| formula | symmetry | case | method | remark | result |
|---|---|---|---|---|---|
| pristine Re(0001) | - | ordered monolayer of the amine C6H7N (R-NH2 → RNH2*, R = phenyl) | optB88-vdW on rev-vdW-DF2 geometries | this kind of calculation missed its lab check; at one density or more, not every molecule is bonded to the surface; at one density or more, a ring has leant over, and binds through its carbons | packing density with the lowest energy per molecule among 3.81, 4.36 and 5.08 3.81 molecules/nm² |
| ZrO2 + 6.25 at.% La + 6.25 at.% V (cation basis), orthorhombic Pbca, antipolar | - | fully relaxed, single Zr28La2V2O64 SQS | r²SCAN+rVV10 | - | V/N_cation 34.09 Å³ |
| amorphous ternary oxide containing indium and gallium in a mole ratio of 1 to 5 | - | Ga atom (bonded to 5 O; 3.20 Å from the defect) at interstitial H (charge -1; as H on metal; nearest metals Ga at 1.6 Å, Ga at 1.7 Å, Ga at 2.7 Å, Ga at 3.1 Å and Ga at 3.1 Å) | r2SCAN | such values missed their lab check; a learned potential made the glass; usually not the lowest form at this charge | gallium-71 quadrupolar coupling C_Q 15.3 MHz; EFG asymmetry parameter η 0.65 |
| the reaction Hf(N(CH3)2)3(NH3)(Cp)* → Hf(HN(CH3)2)(N(CH3)2)2(NH2)(Cp)* on Hf/N-terminated HfN(100) | - | - | rev-vdW-DF2 | this method missed its lab check; a much lower path may exist | intrinsic activation energy of the surface step, from the adsorbed reactant 1.72 eV |
| amorphous In-Ga-Zn oxide (In:Ga:Zn = 4:1:1) | - | O atom (bonded to 2 In and 1 Ga; 3.68 Å from the defect) at an O vacancy holding one H (charge -1; as H on metal; the missing O was bonded to 2 In, 1 Ga and 1 Zn; nearest metals Zn at 2.0 Å, In at 2.2 Å, In at 2.3 Å, Ga at 2.5 Å and Ga at 3.3 Å) | r2SCAN | such values missed their lab check; a learned potential made the glass; it may ionize in a larger cell; metals trap two of the electrons, and in HSE06 such forms are almost never as stable as charge +1 | C_Q(¹⁷O) 4.53 MHz; EFG asymmetry parameter η 0.41 |
| gaseous C3F8 | - | name: octafluoropropane | binary-encounter-Bethe (BEB) theory on G0W0 levels//ωB97X-D3(BJ) | not checked against measurements | electron collisional ionisation rate coefficient in a Maxwellian plasma with kT_e = 2 eV 1.8e-17 m³/s; electron collisional ionisation rate coefficient in a Maxwellian plasma with kT_e = 3 eV 3.6e-16 m³/s; electron collisional ionisation rate coefficient in a Maxwellian plasma with kT_e = 5 eV 5e-15 m³/s; electron collisional ionisation rate coefficient in a Maxwellian plasma with kT_e = 10 eV 4.6e-14 m³/s |
| OH-covered a-SiO2 with 4.1 OH nm⁻² | - | reaction O-H* + O-Ni(C5H5)* → (O)2Ni* + CpH (later ligand exchange; following O-H* + NiCp2 → O-Ni(C5H5)* + CpH; the grafted Ni is bonded to one O and one OH of the surface), A = 1.45 nm² per surface cell | transition-state theory on r²SCAN+rVV10 | this method missed its lab check on barriers; a higher saddle may lie on the way; a lower path may exist; one patch of a glass that a learned potential made; the products lie above the transition state | log10 of k in 1/s for the activated step at a temperature of 100 °C -1.8; log10 of k in 1/s for the activated step at a temperature of 200 °C 1.3; log10 of k in 1/s for the activated step at a temperature of 300 °C 3.3; log10 of k in 1/s for the activated step at a temperature of 400 °C 4.7 |
| β-Si3N4(0001) with F and NH coverages of 6.0 and 6.0 nm⁻², respectively | - | etch step (*N)SiF3 + Cl(g) → *N• + SiClF3(g) (Cl• breaking the last Si-N back bond, from the Si side; once the site has reacted with 2 HF), surface area of 1.50 nm² per cell | r²SCAN+rVV10 | not checked against measurements; without the halogen atom's spin-orbit coupling | initial-state adsorption energy E_ads (negative values indicate binding) -0.61 eV; net reaction energy including product desorption, relative to the separated reactants 0.01 eV; ΔE from separated reactants to adsorbed products, prior to desorption -0.39 eV |
| bixbyite In2O3 | Ia-3 | Os on In's site, on the In site with 6 O neighbours at a mean 2.18 Å, net spin 2 μB at charge +3 and 3 μB at charge +2, in a metastable form at charge +3 | r2SCAN | one charge would lose its carrier to a band; the host also self-traps holes; from an extrapolated curve; such barriers missed their lab check, and real ones can be far lower | Marcus hole-capture barrier, q = +2 0.21 eV |
| MoO(OH)I2(ads) → MoOI2(ads) + OH(ads) on Mo(111) | - | - | harmonic transition-state theory on r²SCAN+rVV10//rev-vdW-DF2 | the same calculation in rev-vdW-DF2 missed its lab check on barriers | log10 k_fwd (s⁻¹) at 200 °C 9.7; log10 k_fwd (s⁻¹) at 300 °C 10.4; log10 k_fwd (s⁻¹) at 400 °C 10.9 |
| cubic BAs | F-43m, No. 216 | Sc_B, charge 0, atom: As with 4 B at 2.07 to 2.11 Å and 1 Sc at 3.10 Å, 3.1 Å from the defect | PBEsol ΔSCF on r²SCAN geometries | such values missed their lab check; one k-point can split like atoms by about 0.3 eV | As 3d core-level shift relative to the perfect crystal 0.25 eV |
| clean Al(100) surface after uptake of 3.1 N atoms/nm² | - | reaction NH3(g) → N(surface) + 3/2 H2(g), surface area of 1.27 nm² per cell | rev-vdW-DF2//r²SCAN+rVV10 | r2SCAN+rVV10 missed its lab check; a rebuilt layer, which a real surface needn't reach | coverage-averaged reaction energy, 0 → this coverage -0.80 eV |
| (110) facet of ZnF2 | - | reaction Zn* + 2 F* + 2 PMe3(g) → Zn vacancy + ZnF2(PMe3)2(g) at a top Zn atom (originally bonded to 5 F), surface area of 1.65 nm² per cell | RPBE//r²SCAN+rVV10 | not checked against measurements | net reaction energy per atom removed 0.63 eV |
| Mo(N(CH3)2)4 adsorbed on Si-terminated tetragonal MoSi2(112) precovered with 6.1 Cl per nm² | - | in-plane cell area 1.65 nm² | RPBE//rev-vdW-DF2 | the same calculation in rev-vdW-DF2 missed its lab check on clean surfaces; the surface itself rearranges; includes a transfer of charge that depends on the cell, and is probably overstated; an adsorbed state may be short-lived; the search may have missed a lower arrangement of the layer; may include a further rebuilding of the surface; the clean surface was searched harder than the layer; it binds differently on the clean surface | ΔΔE_ads vs. clean surface (positive = weaker binding) -0.19 eV |
| non-crystalline HfO2 on top of a single WS2 monolayer | - | S atom (bonded to 3 W at 2.36 to 2.38 Å; 3.2 Å from the defect's centre; 1.4 Å into the monolayer WS2 from the other interface) at an S vacancy (charge -1; spin moment 1 μB; 1.5 Å into the monolayer WS2 from the interface) in a stack | PBEsol ΔSCF on HSE06+D3(BJ) geometries | atoms' shifts narrowly missed their lab check; one small model of the interface | initial-state part of the S 2p shift (relative to the mean line inside the monolayer WS2 without the defect) -0.66 eV; final-state (screening) part of the S 2p shift (relative to the mean line inside the monolayer WS2 without the defect) 0.07 eV |
| vacancy-compensated Sc-doped Pca2₁ HfO2, Sc on 6.25% of cation sites and vacancies on 1.56% of O sites | - | film orientation (111), biaxial strain +2%, one Hf30Sc2O63 SQS, switching path: uniform, via tetragonal | r2SCAN | not checked against measurements | ferroelectric switching energy barrier 51.9 meV per formula unit; energy of the switched state relative to the initial state, with the dopant sites unchanged 8.5 meV per formula unit; spontaneous polarisation along c, taken as half the switched charge 43.1 μC/cm2 |
| Zn-Zr co-doped wurtzite AlN with 16.7% Zn and 16.7% Zr on the cation sites | - | (0001) layer, -3% biaxial strain, one quasi-random Al32Zn8Zr8N48 structure, lowest polarization-inversion path found with no constraint on the path, 48 formula units | HSE06 on r²SCAN+rVV10 geometries | not checked against measurements | ferroelectric switching energy barrier 58.2 meV per formula unit |
| wurtzite GaN | - | Cd_Ga, charge 0, spin 1/2, about Cs symmetry, nucleus: Cd with 4 N at 2.14 to 2.26 Å, part of the defect, 2.26 Å from the atom with the most spin | DD-PBE0 on HSE06 geometries | the isotropic part lacks core polarization | ¹¹¹Cd isotropic hyperfine coupling constant 362 MHz; axial part (A∥ − a_iso)/2 of the cadmium-111 hyperfine interaction -43.2 MHz |
| Pb_1 on Ag(111) | - | - | r²SCAN+rVV10 | this method missed its lab check on barriers | hopping diffusion barrier E_hop along the lowest-barrier direction 0.050 eV |
| amorphous ternary oxide containing gallium and zinc in a mole ratio of 1 to 2 | - | Ga atom (bonded to 4 O at 1.80 to 1.90 Å) (the lower in coupling of 2 such), defect-free, melt-quenched sample 5 | LAK on r²SCAN geometries | such values missed their lab check; a learned potential made the glass | gallium-71 quadrupolar coupling C_Q -19.9 MHz |
| amorphous In-Ga-Zn-O (In:Ga:Zn = 2:3:1) | - | O atom (neighbours Ga at 1.86 Å (which has 4 O), Zn at 1.88 Å (4 O), In at 2.10 Å (6 O)), defect-free, melt-quenched sample 8 | r²SCAN ΔSCF | not checked against measurements; a learned potential made the glass | O 1s core-level binding energy shift relative to the O average in the defect-free film -0.28 eV |
| alpha-Ga2O3 | - | Re_Ga | DD-RSH-CAM | - | zero-phonon line (ZPL) for electron capture at q = +2 3.11 eV; E_rel (e⁻ capture at q = +2) 1.14 eV; average phonon energy for electron capture in charge state +2 86 meV; Huang–Rhys factor (lower bound) for electron capture in the +2 charge state 13.3; classical energy barrier to non-radiative electron capture by the defect in charge state +2 0.86 eV; emission peak energy for radiative electron capture in charge state +2 1.97 eV |
| anatase TiO2 | I41/amd | Zn on Ti's site, net spin 1 μB at charge +1 and 0 μB at charge 0 | DD-r²SCAN | the same atoms are lower as another defect; such values missed their lab check | vertical photoluminescence energy for electron capture at charge +1 1.34 eV |
| amorphous In-Ga-Zn oxide (In:Ga:Zn = 1:1:4) | - | O atom (bonded to 1 In, 1 Ga and 2 Zn at 1.90 to 2.25 Å), defect-free, quenched sample 6 | LAK on r²SCAN geometries | such values missed their lab check; a learned potential made the glass | C_Q(¹⁷O) 2.86 MHz |